r²SCAN+rVV10 gives RbSrCl3 (Pnma) a mean net atomic charge of Rb from Bader analysis of 0.87 e, a mean net atomic charge of Sr from Bader analysis of 1.62 e and a mean net atomic charge of Cl from Bader analysis of -0.83 e.

r²SCAN predicts that ScNiSi2 (Immm) has a mean net atomic charge of Sc from Bader analysis of 1.57 e, a mean net atomic charge of Ni from Bader analysis of -1.12 e and a mean net atomic charge of Si from Bader analysis of -0.22 e.

r²SCAN+rVV10 predicts that Sb2O2S (P2_1/m) has a mean net atomic charge of Sb from Bader analysis of 1.68 e, a mean net atomic charge of O from Bader analysis of -1.28 e and a mean net atomic charge of S from Bader analysis of -0.80 e.

r²SCAN predicts that TbSF (P4/nmm) has a mean net atomic charge of Tb from Bader analysis of 2.11 e, a mean net atomic charge of S from Bader analysis of -1.27 e and a mean net atomic charge of F from Bader analysis of -0.84 e.

r²SCAN gives YbP2O6 (Cc) a mean net atomic charge of Yb from Bader analysis of 1.71 e, a mean net atomic charge of P from Bader analysis of 3.87 e and a mean net atomic charge of O from Bader analysis of -1.58 e.

r²SCAN gives ZnSnP2O7 (P-1) a mean net atomic charge of Zn from Bader analysis of 1.42 e, a mean net atomic charge of Sn from Bader analysis of 1.57 e, a mean net atomic charge of P from Bader analysis of 3.88 e and a mean net atomic charge of O from Bader analysis of -1.53 e.

r²SCAN+U predicts that CsMo4O4(P3O10)(P2O7)2 (P-1) has a mean net atomic charge of Cs from Bader analysis of 0.94 e, a mean net atomic charge of Mo from Bader analysis of 2.71 e, a mean net atomic charge of P from Bader analysis of 3.90 e and a mean net atomic charge of O from Bader analysis of -1.40 e.

r²SCAN gives Mo15Se19 (P6_3/m) a mean net atomic charge of Mo from Bader analysis of 0.84 e and a mean net atomic charge of Se from Bader analysis of -0.66 e.

r²SCAN gives Zr7Bi2 (P-62m) a mean net atomic charge of Zr from Bader analysis of 0.48 e and a mean net atomic charge of Bi from Bader analysis of -1.69 e.

r²SCAN predicts that Ta3Fe8Al (P3m1) has a mean net atomic charge of Ta from Bader analysis of 0.87 e, a mean net atomic charge of Fe from Bader analysis of -0.46 e and a mean net atomic charge of Al from Bader analysis of 1.04 e.

r²SCAN+U gives Gd2FeSbO7 (Imma) a mean net atomic charge of Gd from Bader analysis of 2.19 e, a mean net atomic charge of Fe from Bader analysis of 1.96 e, a mean net atomic charge of Sb from Bader analysis of 3.07 e and a mean net atomic charge of O from Bader analysis of -1.34 e.

r²SCAN predicts that cadmium chromium selenide spinel has a mean net atomic charge of Cd from Bader analysis of 0.82 e, a mean net atomic charge of Cr from Bader analysis of 1.29 e and a mean net atomic charge of Se from Bader analysis of -0.85 e.